amorphous InGaZnO4 quenched at 3 K/ps, O atom (bonded to 3 In and 1 Ga at 1.89 to 2.36 Å), quenched sample no. 4, free of defects; LAK on r²SCAN geometries (remark: such values missed their lab check; a learned potential made the glass); quadrupole coupling C_Q of ¹⁷O 1.75 MHz